{"formula": "K2TlRhCl6 (potassium thallium rhodium chloride)", "sg": "R-3", "xc": "r2SCAN+rVV10", "NN Rh–Cl separation [Å]": 2.35, "NN Tl–Cl separation [Å]": 3.02, "NN K–Cl separation [Å]": 3.15}
{"formula": "Sr4LaO(BO3)3", "sg": "Cm", "xc": "DFT (r2SCAN)", "NN B–O separation [Å]": 1.38, "NN La–O separation [Å]": 2.34, "NN Sr–O separation [Å]": 2.47}